Calculated properties

We ran GGA-PBEsol on AlAgGeSe4 in I-4 and found that its hole mass (harmonic mean over directions) is 0.294 m_e, its shear modulus (Hill average) is 19.53 GPa, its Young's modulus (Hill average) is 49.72 GPa, its elastic constant C11 is 52.03 GPa and its elastic constant C12 is 23.76 GPa. We ran GW (G0W0@PBE) on CdHgMgS3 in P3m1 and found that its computed smallest direct gap is 1.334 eV. We ran r²SCAN on Zr3SnN in Cmcm and found that its elastic Debye temperature is 393.1 K. When VZn2Se4 in I-4 (-1.2% equibiaxial strain in (001)) is calculated with PET-OMat-S (machine-learned potential), the energy relative to the unstrained cell is 1.060 meV/atom and the mean in-plane stress, positive in tension is -0.579 GPa. We ran PET-OMat-S (machine-learned potential) on NiPtCo2 in P4/mmm and found that its volume is 12.2 Å³ per atom. We ran PBEsol+SOC on AgPt2Fe in P4/mmm and found that its computed band gap is 0.00 eV. When LaLuAsBi in R3m is calculated with WC, the density of states within about 0.2 eV of the Fermi level is 0.179 states/eV per atom and the mean Fermi velocity is 5.816 10⁵ m/s. When CdB2O4 in I4/m is calculated with rev-vdW-DF2, the hole mass (harmonic mean over directions) is 1.647 m_e. We ran HSE on Pb4SnS2Se3 in R-3m and found that its formation energy is -0.55 eV per atom. We ran PBEsol+DMFT on Co2AgCu2 in I4mm and found that its largest lasting moment of a d shell in the paramagnet is 1.015 μB, its largest instantaneous moment of a d shell is 1.663 μB and its mass enhancement of the quasiparticles is 2.771. When double perovskite RuLuBa2O6 (initial symmetry R-3) is calculated with GGA-PBEsol (remark: not the ground state), the computed band gap is 0.00 eV. We ran sX-LDA on FeSi-type AlPt and found that its density of states within about 0.2 eV of the Fermi level is 0.187 states/eV per atom.